monoclinic HfO₂ in P2₁/c, O self-interstitial, charge +1, spin 1/2, about C1 symmetry, nucleus: Hf with 8 O at 2.04 to 2.77 Å, 2.77 Å from the atom with the most spin by r2SCAN on HSE06 geometries (remark: the isotropic part lacks core polarization) → ¹⁷⁷Hf Fermi contact hyperfine interaction 5.36 MHz, axial part (A∥ − A_iso)/2 of the ¹⁷⁷Hf hyperfine tensor 1.90 MHz
HfO₄Zr in Pc, Cu incorporated on the Hf sublattice, polar orthorhombic phase, Hf and Zr in alternate (001) planes, charge +1, spin 2, about C1 symmetry, nucleus: Hf with 7 O at 2.09 to 2.21 Å, 3.82 Å from the atom with the most spin by r2SCAN on HSE06 geometries (remark: hardly checked against measurements for such a metal; this charge is never the stable one; a lower, rearranged state exists; the isotropic part lacks core polarization) → ¹⁷⁷Hf Fermi contact hyperfine interaction -4.90 MHz, axial part (A∥ − A_iso)/2 of the ¹⁷⁷Hf hyperfine tensor 0.10 MHz
HfO₄Si in I4₁/amd, N incorporated on the O sublattice, charge +3, spin 1, about C1 symmetry, nucleus: Hf with 8 O at 2.00 to 2.68 Å, 3.66 Å from the atom with the most spin by hybrid DFT (HSE06) (remark: this charge is never the stable one; a lower, rearranged state exists; the isotropic part lacks core polarization) → ¹⁷⁷Hf Fermi contact hyperfine interaction 1.60 MHz, axial part (A∥ − A_iso)/2 of the ¹⁷⁷Hf hyperfine tensor 0.47 MHz